We ran r²SCAN's bands with HSE06's correction to the gap (with spin-orbit coupling) on ZnHfN2 (space group P3m1) (temperature: 600, carriers: electrons, doping: 19) and found that its bandgap calculated with spin–orbit coupling (SOC) is 3.31 eV.

We ran r²SCAN's bands with HSE06's correction to the gap (with spin-orbit coupling) on LaBO3 (space group Pnma) (temperature: 600, carriers: electrons, doping: 19) and found that its bandgap calculated with spin–orbit coupling (SOC) is 6.67 eV.

When rhombohedral ScSb3Te6 (space group R-3m) (temperature: 900, carriers: electrons, doping: 19) is calculated with r²SCAN's bands with HSE06's correction to the gap (with spin-orbit coupling), the bandgap calculated with spin–orbit coupling (SOC) is 0.90 eV.

When Sr4HfTi3O12 (space group Cmmm) is calculated with HSE06, the bandgap calculated with spin–orbit coupling (SOC) is 3.41 eV.

We ran r²SCAN+U on Cu5SnO4(BO3)2 (space group P21/c) and found that its bandgap calculated with spin–orbit coupling (SOC) is 1.77 eV.

When tetragonal MgAl2Te4 (space group I-4) (temperature: 300, carriers: electrons, doping: 19) is calculated with r²SCAN's bands with HSE06's correction to the gap (with spin-orbit coupling), the bandgap calculated with spin–orbit coupling (SOC) is 2.69 eV.

When tetragonal Cs2CdSnTe4 (space group I-42m) is calculated with derived from HSE06 and from r²SCAN's bands fitted to HSE06's (with spin-orbit coupling), the bandgap calculated with spin–orbit coupling (SOC) is 1.32 eV.

We ran r²SCAN's bands with HSE06's correction to the gap (with spin-orbit coupling) on orthorhombic Sr3In2P4 (space group Pnnm) (temperature: 600, carriers: holes, doping: 19) and found that its bandgap calculated with spin–orbit coupling (SOC) is 1.32 eV.

When orthorhombic PbHfS3 (space group Pnma) (temperature: 300, carriers: electrons, doping: 19) is calculated with r²SCAN's bands with HSE06+D3's correction to the gap (with spin-orbit coupling), the bandgap calculated with spin–orbit coupling (SOC) is 1.68 eV.

We ran r²SCAN's bands with HSE06's correction to the gap (with spin-orbit coupling) on orthorhombic Sr2La2O5 (space group Cmce) (temperature: 300, carriers: electrons, doping: 19) and found that its bandgap calculated with spin–orbit coupling (SOC) is 4.92 eV.

When tetragonal BeGeP2 (space group I-42d) (temperature: 300, carriers: holes, doping: 19) is calculated with r2SCAN, the bandgap calculated with spin–orbit coupling (SOC) is 1.11 eV.

When Cu2CdSiSe2S2 (space group C2) (temperature: 600, carriers: holes, doping: 19) is calculated with r²SCAN's bands with HSE06's correction to the gap (with spin-orbit coupling), the bandgap calculated with spin–orbit coupling (SOC) is 1.87 eV.

When Al2SiTe (space group I-42d) (temperature: 600, carriers: electrons, doping: 19) is calculated with r²SCAN's bands with HSE06's correction to the gap (with spin-orbit coupling), the bandgap calculated with spin–orbit coupling (SOC) is 1.48 eV.

When orthorhombic Cu2ZnGeTe2S2 (space group Pmn2_1) (temperature: 600, carriers: electrons, doping: 19) is calculated with r²SCAN's bands with HSE06's correction to the gap (with spin-orbit coupling), the bandgap calculated with spin–orbit coupling (SOC) is 1.38 eV.

When triclinic Zr11VO24 (space group P1) is calculated with HSE06, the bandgap calculated with spin–orbit coupling (SOC) is 3.40 eV.

When trigonal ordered Ga0.875Al0.125N (space group P3m1) is calculated with HSE06, the bandgap calculated with spin–orbit coupling (SOC) is 3.48 eV, the crystal density is 5.79 g/cm3 and the ΔE vs. competing phases is 2 meV atom⁻¹.